Zr8AsP3 [I4mm] by vdW-DF3-opt2 (remark: doubtful: it includes the strain energy of another functional's geometry) → ΔH_mix relative to Zr2As (P4/nmm) and Zr2P (P4/nmm) 3.314 meV/atom